Calculated properties

* wurtzite GaN, Fe_Ga defect, charge -1, spin 2, about Cs symmetry, nucleus: N with 3 Ga at 1.90 to 1.91 Å and 1 Fe at 2.06 Å, 2.06 Å from the atom with the most spin: r2SCAN on HSE06 geometries quadrupole coupling eQVzz/h of ¹⁴N -1.25 MHz, net spin on the atom (in its Voronoi cell) 0.070 electrons
* w-AlN, N_i defect, charge 0, spin 1/2, about Cs symmetry, nucleus: N with 4 Al at 1.86 to 1.91 Å, 2.8 Å from the atom with the most spin, mean of 2 alike: r2SCAN on HSE06 geometries quadrupole coupling eQVzz/h of ¹⁴N -0.49 MHz, net spin on the atom (in its Voronoi cell) 0.017 electrons
* beta-N4Si3, Fe_i defect, charge -2, spin 1, about Cs symmetry, nucleus: N with 4 Si at 1.80 to 1.89 Å, 2.78 Å from the atom with the most spin: r2SCAN on HSE06 geometries (remark: the sign means little, as η is near 1) quadrupole coupling eQVzz/h of ¹⁴N -1.23 MHz
* BN [F-43m], C on B's site, charge 0, spin 1/2, about C3v symmetry, nucleus: N with 3 B at 1.49 Å, 2.04 Å from the atom with the most spin: r2SCAN on HSE06 geometries (remark: this charge is never the stable one) quadrupole coupling eQVzz/h of ¹⁴N -1.43 MHz, net spin on the atom (in its Voronoi cell) 0.182 electrons
* Si2N2O [Cmc21], O on N's site, charge 0, spin 1/2, about C1 symmetry, nucleus: N with 3 Si at 1.73 to 1.74 Å, 2.67 Å from the atom with the most spin: r2SCAN on HSE06 geometries (remark: this charge is never the stable one) quadrupole coupling eQVzz/h of ¹⁴N -1.90 MHz, net spin on the atom (in its Voronoi cell) 0.057 electrons
* baddeleyite-type HfO2, N_O-F_i associate, charge -1, spin 1/2, on the O site with 3 Hf at a mean 2.08 Å, about C1 symmetry, nucleus: N with 3 Hf at 2.10 to 2.15 Å and 1 F at 2.15 Å, part of the defect and with the most spin: r2SCAN on HSE06 geometries (remark: this charge is never the stable one) quadrupole coupling eQVzz/h of ¹⁴N 5.29 MHz, net spin on the atom (in its Voronoi cell) 0.783 electrons